DFT results

With HSE06 with spin-orbit coupling, we obtain for Tl3S2 (P21) a HSE06 band gap including spin-orbit coupling of 1.56 eV, a valence-band-edge spin splitting calculated with HSE06 of 5 meV, a HSE06 spin splitting at the conduction band minimum of 60 meV, a ΔE_valley (VBM, HSE06) of 0.000 meV and an offset of the smallest direct gap above the band gap from the HSE06 hybrid functional with spin-orbit interaction of 0.11 eV.